DFT results

When a neutral vacancy on the O sublattice in TlCrC2O6 (space group R-3, No. 148) (30-atom cell) is calculated with vdW-DF-C09, the cell spin magnetic moment is 9 Bohr magnetons and the maximum local spin moment is 2.891 Bohr magnetons.
We ran LDA on a neutral vacancy on the C sublattice (5-fold site) in ordered Cs0.5Na0.5C (space group Pbcm, No. 57) (32-atom cell) (remark: doubtful: a label or description may not fit the structure that was computed) and found that its cell spin magnetic moment is 2 Bohr magnetons.
When Re substituting for Ga in hexagonal InGaO3 (space group P63/mmc) (1 in 6) is calculated with LDA (remark: doubtful: the moment doesn't fit the electron count, so bands are partly filled on this k-mesh), the cell spin magnetic moment is 3.408 Bohr magnetons and the maximum local spin moment is 2.207 Bohr magnetons.
When a neutral Na interstitial in KNaTeBr6 (space group P312, No. 149) (27-atom cell) is calculated with r2SCAN+D3(BJ), the cell spin magnetic moment is 1 Bohr magnetons and the maximum local spin moment is 0.148 Bohr magnetons.
We ran r²SCAN on Cl incorporated on the O sublattice (site 1 of 3) in YGaO3 (space group C2/c, No. 15) (1 in 24) and found that its cell spin magnetic moment is 1 Bohr magnetons and its maximum local spin moment is 0.070 Bohr magnetons.
When Nb substituting for U in Ba2UCoO6 (space group Fm-3m) (1 in 4) is calculated with HSEsol, the cell spin magnetic moment is 13 Bohr magnetons and the maximum local spin moment is 2.880 Bohr magnetons.
When a neutral vacancy on the Li sublattice (site 2 of 3) in Li5CuO4 (space group C2/m, No. 12) (40-atom cell) is calculated with r2SCAN+rVV10, the cell spin magnetic moment is 1 Bohr magnetons and the maximum local spin moment is 0.191 Bohr magnetons.
When Zn substituting for Al (site 1 of 5) in GaAl5P4As2 (space group P3m1) (5% Zn) is calculated with MN15 (remark: doubtful), the cell spin magnetic moment is 0.000 Bohr magnetons and the maximum local spin moment is 0.000 Bohr magnetons.
When Cd incorporated on the In sublattice in MgInVO4 (space group Imma, No. 74) (1 in 4) is calculated with HSE12s, the cell spin magnetic moment is 7 Bohr magnetons and the maximum local spin moment is 1.685 Bohr magnetons.
We ran r²SCAN on O incorporated on the F sublattice in CsInF3 (space group R-3, No. 148) (1 in 18) (remark: doubtful) and found that its cell spin magnetic moment is 0.125 Bohr magnetons and its maximum local spin moment is 0.025 Bohr magnetons.
We ran GAM on Te incorporated on the I sublattice (site 1 of 2) in CsCrI3 (space group Pbcn, No. 60) (1 in 24) and found that its cell spin magnetic moment is 31 Bohr magnetons and its maximum local spin moment is 3.820 Bohr magnetons.
When Pb incorporated on the Ga sublattice in Y3GaS6 (space group Cmc2_1, No. 36) (1 in 4) is calculated with r²SCAN, the cell spin magnetic moment is 1 Bohr magnetons and the maximum local spin moment is 0.260 Bohr magnetons.
When a neutral vacancy on the O sublattice (4-fold site) in SrNi2As2O8 (space group R-3, No. 148) (52-atom cell) is calculated with GGA-PBEsol, the cell spin magnetic moment is 16 Bohr magnetons and the maximum local spin moment is 1.565 Bohr magnetons.
We ran r²SCAN on Bi incorporated on the Cu sublattice (site 1 of 2) in Cu3V2O8 (space group P2_1/c, No. 14) (1 in 6) (remark: not the ground state) and found that its cell spin magnetic moment is 4 Bohr magnetons and its maximum local spin moment is 0.611 Bohr magnetons.
We ran GGA-PBEsol on a neutral As-on-In antisite (next to 3 As and 1 P) in In3P2As (space group P63mc) (36-atom cell) and found that its cell spin magnetic moment is 0.005 Bohr magnetons and its maximum local spin moment is 0.001 Bohr magnetons.
We ran PBEsol+SOC on a neutral vacancy on the Fe sublattice in Mn2FeTaO6 (space group R3, No. 146) (40-atom cell) (remark: doubtful: the moment doesn't fit the electron count, so bands are partly filled on this k-mesh) and found that its cell spin magnetic moment is 15.89 Bohr magnetons, its maximum local spin moment is 4.336 Bohr magnetons and its max. abs. orbital moment on a single atom is 0.037 Bohr magnetons.
When Se incorporated on the P sublattice (site 4 of 7) in Al6BP7 (space group R3m, No. 160) (1 in 21) is calculated with HSE (remark: doubtful), the cell spin magnetic moment is 1 Bohr magnetons.
We ran GGA-PBEsol on Ga incorporated on the Ge sublattice in SnHfGe2O7 (space group C2, No. 5) (25% Ga) (remark: doubtful) and found that its cell spin magnetic moment is 0.315 Bohr magnetons and its maximum local spin moment is 0.066 Bohr magnetons.
When a neutral vacancy on the Ca sublattice in CaMgF4 (space group C2/c, No. 15) (24-atom cell) is calculated with r²SCAN, the cell spin magnetic moment is 2 Bohr magnetons and the maximum local spin moment is 0.489 Bohr magnetons.
When Ni incorporated on the Nb sublattice in Sr2AlNbO6 (space group Fm-3m, No. 225) (1 in 4) is calculated with r²SCAN (remark: doubtful), the cell spin magnetic moment is 0.331 Bohr magnetons and the maximum local spin moment is 0.030 Bohr magnetons.
We ran r2SCAN+rVV10 on a neutral vacancy on the Pd sublattice (site 1 of 2) in CrPtPd6 (space group P4/mmm, No. 123) (32-atom cell) (remark: doubtful) and found that its cell spin magnetic moment is 8.683 Bohr magnetons.
We ran r2SCAN+D3(BJ) on Cd incorporated on the Sc sublattice (site 2 of 2) in ScInGaN3 (space group P3m1, No. 156) (1 in 6) (remark: doubtful) and found that its cell spin magnetic moment is 0.397 Bohr magnetons and its maximum local spin moment is 0.092 Bohr magnetons.
When Ga substituting for Cd in MgCdZnS3 (space group Cm) (16.7% Ga) is calculated with EV93 (remark: doubtful: the moment doesn't fit the electron count, so bands are partly filled on this k-mesh), the cell spin magnetic moment is 0.888 Bohr magnetons and the maximum local spin moment is 0.301 Bohr magnetons.
When Pd substituting for In in zinc-blende InSb (space group F-43m) (1 in 16) is calculated with HSE (remark: doubtful), the cell spin magnetic moment is 3 Bohr magnetons and the maximum local spin moment is 0.481 Bohr magnetons.